Calculated properties

Crystal, Space group, Method, Volume-normalised absorption cross-section of a small spherical particle in water over 400–700 nm [μm²/μm³], Volume-normalised absorption cross-section of a small spherical particle in water over 700–1350 nm [μm²/μm³]
ZrPt₉In₂, #123, r²SCAN, 10, 3.4
CaRhAs₂, #63, r²SCAN, 21, 8.4
Rh₃Pt₅, #123, r²SCAN, 9.2, 1.7
ScPtSi₂, #62, r²SCAN, 14, 6.6
Cs₃Tl₂Br₇, #139, r²SCAN+rVV10, 7.3, 15
LaRhZn, #12, r²SCAN, 15, 5.8
Sc₂RuPt₃Si₄, #115, r²SCAN, 15, 6.0
YZr₂Al₆, #191, r²SCAN, 11, 5.2
Zr₃Ir, #63, r²SCAN, 14, 4.0
gamma-Cu₃Sn, -, r²SCAN, 13, 7.7
Ni₂Ga, #12, r²SCAN, 22, 4.2
LaEuCoH₆, #216, r²SCAN, 14, 7.3
IrZn6, Fm-3m, r²SCAN, 14, 7.9
AgIn₆Sn₂, #12, r²SCAN, 6.1, 1.8
Mg₂AgGa₂, #12, r²SCAN, 9.0, 4.5
NbPd₄Ge, #15, r²SCAN, 11, 4.2
Hf₄NbRu₅, #123, r²SCAN, 9.7, 4.9
CaLa₅Pt₆, #71, r²SCAN, 16, 10
ScZr₂Rh₅, #55, r²SCAN, 11, 4.3
SrCaSi₃, #63, r²SCAN, 14, 12
Hf2ZrAuN, P4/mmm, r²SCAN, 12, 5.3
Ni5InTe, P4/mmm, r²SCAN, 24, 3.8
Ti₄MoN₄, #87, r²SCAN, 15, 3.7
ordered Ba₀.₅Sr₀.₅Cu₅, #47, r²SCAN, 28, 4.2
Cu8Zn, I4/mmm, r²SCAN, 29, 0.69
TiVMoMn, #99, r²SCAN, 11, 3.7
VFe₂Zn, #225, r²SCAN, 12, 4.9
ordered Hf₀.₅Zr₀.₅, #12, r²SCAN, 11, 4.1
Mg₅Au₄Ge, #123, r²SCAN, 9.3, 1.5
Y₂ZrRu, #44, r²SCAN, 16, 5.4
Ni₅Zn₄In, #123, r²SCAN, 26, 6.1
Ag₆SnTe₄, #42, r²SCAN+rVV10, 9.5, 1.9